Simulation summary

crystal  symmetry  system  method  remark  result  measured
corundum-type Ga2O3  -  (0001) slab, 9.0 Å film  DFT-LDA  -  electron affinity 4.38 eV  Ga2O3 (β): electron affinity 4 eV (bulk)
ilmenite MgSnO3  -  (11-20) slab, 8.0 Å film  HSE  -  calculated band gap 2.80 eV  MgSnO3 (phase not stated): optical gap 3.38 eV (film, direct allowed, spray-deposited from 1:1 Mg:Sn solution, annealed at 500 C, Tauc plot)
KAlMo2O8  P-3m1  neutral Mo interstitial (Mo(i)), 36-atom cell, from the pure elements  r²SCAN  doubtful: it includes the strain energy of another functional's geometry  defect formation energy 4.10 eV  -
ZrSnSe4  C2/m  free-standing 2D crystal, 1 layer  PBE+D3(BJ)  -  mean distance to the nearest neighbour 2.702 Å; height between the outermost atoms 3.227 Å; lattice constant a 3.728 Å; lattice constant b 6.714 Å  -
zinc-blende SiGe  -  -  GGA-PBE  -  volume 22.1 Å³/atom  -
CdCo2Sb2P6O24  R-3  -  PET-OMat-S (machine-learned potential)  -  volume 13.0 Å³/atom  -
TaWGe2Si2  C2/m  (100) surface, 8.2 Å film  GGA-PBEsol  -  calculated band gap 0.00 eV  -
YHg  Pm-3m  -  WC  -  density of states within about 0.2 eV of the Fermi level 1.111 states/eV per atom; mean Fermi velocity 3.274 10⁵ m/s  -